First-principles data

HSE06+D3 predicts that C6H7NO3 (space group P2_1/m, No. 11) (remark: doubtful) has a hole mass (harmonic mean over directions) of 2.728 m_e.